Simulation summary

Formula; Space group; System; Functional; Remark; Result
(112̄0) Rb₂K₂CdP₂ surface; R3̄m; 14.5 Å thin film; HSE06; -; ionization energy 2.97 eV
La₂PtCu₃; Fmmm; Ag at the Pt position, 1 out of 6; SG4; doubtful: it includes the strain energy of another functional's geometry; substitution energy 1.44 eV
MgTiCu4; F-43m; Hf substituting for Ti, 1 in 4; r2SCAN; -; density of states within about 0.4 eV of the Fermi level 0.566 states/eV per atom
In₂Ga₂As₃Sb; Pmm2; neutral Ga vacancy (next to 4 As), relative to the pure elements, supercell of 32 atoms; AM05; doubtful: it includes the strain energy of another functional's geometry; formation energy 2.51 eV
VCoGe; F-43m; As substituting for Ge, 1 in 8; RS-DDH; doubtful: the run may have ended in a false, metastable or unconverged electronic or spin state; "calculated widest gap near the Fermi level 0.980 eV; net spin moment of the cell 0.250 μB; largest spin moment on one atom 0.058 μB"
(100) SrRhSn surface; P4/nmm; 13.4 Å thin film; WC; -; density of states within about 0.2 eV of the Fermi level 0.668 states/eV per atom
TaCo2Ga; Fm-3m; -; WC; -; magnetic moment 0.49 μB per atom
(010) YCuSTe surface; P2₁/c; 11.0 Å thin film; HSE06; -; ionization energy 5.62 eV
Mg4Pd3In; P4/mmm; -; r2SCAN; -; "lattice constant a 4.418 Å; lattice constant c 7.025 Å"
InFeF3; Pm-3m; Rh substituting for Fe, 1 in 7; r2SCAN; doubtful: the cells may differ in a second way, such as a distortion that only some of them made, so their differences needn't come from the stated change; substitution energy 1.65 eV
ScGeBiTe₄; R3m; -; SCAN; -; hole mass (harmonic mean over directions) 0.316 m_e
CuGaW₂O₈; C2/c; neutral Cu vacancy, supercell of 48 atoms; HSE06; -; "calculated widest gap near the Fermi level 1.272 eV; calculated gap between filled and empty levels 0.346 eV; net spin moment of the cell 1 μB; largest spin moment on one atom 0.751 μB"
(100) PdCu₃ surface; I4/mmm; 3.7 Å thin film; r²SCAN+SOC; doubtful: the k-mesh, or the interpolation on it, may be too coarse; density of states within about 0.2 eV of the Fermi level 0.461 states/eV per atom
(010) InAl₂P₃ surface; Cc; 5.9 Å thin film; PBEsol; -; surface energy 0.91 J/m²
(110) Cs₂KCrBr₆ surface; Fm3̄m; 15.7 Å thin film; r2SCAN; -; calculated band gap 1.86 eV
Ni₅GaSe₂; -; neutral Se vacancy in a sheet, relative to the pure elements, supercell of 32 atoms; PET-OMAD-S (machine-learned potential); -; formation energy 2.40 eV
Au2Bi2O2SeS; Imma; -; r2SCAN; -; energy of mixing from AuBiOS and AuBiOSe in the Cmme structure 5.268 meV/atom
(110) LaZrPd₂ surface; P4/mmm; 9.5 Å thin film; PET-OMat-S (machine-learned potential); -; surface energy 0.79 J/m²
Y8SnSb3Te4; R-3m; neutral Te-on-Sb antisite, 32-atom cell; r2SCAN; -; density of states within about 0.4 eV of the Fermi level 0.375 states/eV per atom
HfVS₂Se₂; Cm; 2D sheet, 1-layer slab; HSE06+D3(BJ); doubtful; work function 6.31 eV
(110) Sc₃GaO surface; Cmcm; 12.7 Å thin film; HSE06; doubtful: it includes the strain energy of another functional's geometry; surface energy 1.41 J/m²
(100) Ta₅Mo surface; C2/m; 4.9 Å thin film; HSE06; -; density of states within about 0.2 eV of the Fermi level 0.415 states/eV per atom
V2NbTa2C5; R3m; neutral V vacancy (site 1 of 2), 40-atom cell; PBEsol; -; density of states within about 0.4 eV of the Fermi level 0.369 states/eV per atom
SrMgCu₂Ga₂; C2/m; Ca at the Mg position, 1 out of 4; HSE06; -; density of states within about 0.4 eV of the Fermi level 0.365 states/eV per atom
SrLa₂AlO; P2/m; N at the O position, 1 out of 6; r2SCAN; -; substitution energy 2.80 eV
h-gallium telluride; -; Cu at the Te position, 1 out of 16; rVV10; -; substitution energy 2.30 eV
ordered Al₀.₂₅In₀.₇₅P; Cmce; -; PET-OMat-S (machine-learned potential); -; volume 20.5 Å³ per atom
Nb₄Cr₄Sn; Imm2; -; PBEsol; -; formation energy 0.10 eV per atom
NbW3S7Se; Cm; -; r²SCAN+D3(BJ); -; volume 18.5 Å³ per atom
N₂SI₂; P2₁/c; 2D sheet, 2 monolayers; MS1; -; ionization energy 5.74 eV
La₃Ti₂N₆; -; (101)-oriented slab, thickness ≈ 8 Å, indices referred to the ordered cell, Zr substituted for the outermost Ti; PBEsol; -; density of states within about 0.2 eV of the Fermi level 0.366 states/eV per atom
Nb₃AlC₂N₂; P3m1; neutral Al-on-Nb antisite (next to 1 C and 3 N), supercell of 32 atoms; SCAN; -; density of states within about 0.4 eV of the Fermi level 0.300 states/eV per atom